First-principles data

Crystal & Symmetry & Case & Theory & Remark & Net magnetic moment [μB/atom] & experiment \\
\hline
BFeSi & C2/m & - & PBEsol & - & 0.2 & - \\
Re2Sn2S7Se & P3m1 & - & rVV10 & - & 0.1 & - \\
B$_{2}$Fe$_{3}$In$_{2}$ & Cmmm & AFM, alternating (100) planes & TM & - & 0.0 & - \\
Cu$_{3}$MnTe$_{4}$ & P$\bar{4}$2m & same cell size and shape as MnFe$_{3}$Te$_{4}$ & LDA & - & 0.3 & - \\
NpZn3 & Pm-3m & - & LDA & not the ground state & 0.0 & - \\
SrMnBi2 & I-4m2 & - & N12 & - & 0.0 & - \\
AlCo$_{2}$Rh & P4/mmm & - & PBEsol & - & 0.9 & - \\
URuGa5 & #123 & - & PBEsol+SOC & - & 0.0 & - \\
D019 WCo3 & P63/mmc & - & MS1 & - & 0.4 & - \\
Al$_{2}$Co$_{4}$MoTa & P4/mmm & (001) in-plane biaxial strain of +1.5% & r2SCAN & - & 0.6 & - \\
AlMn$_{3}$Nb$_{2}$ & P4/mmm & - & r²SCAN-L & - & 0.7 & - \\
Ni3Fe & P63/mmc & - & optPBE-vdW & - & 1.1 & Ni3Fe (Cu3Au type, Pm-3m): saturation moment per atom = 1.2 μB (0 K, ordered state) \\